crystal, system, functional, remark, "segregation energy at the most stable site, relative to a substitutional site in bulk IrAl (negative = favorable segregation) [eV]"
Ir-site W at the [1-10] symmetric tilt Σ3 (111) grain boundary in CsCl-type IrAl, one solute atom per 0.62 nm², RPBE, not checked against measurements, 0.26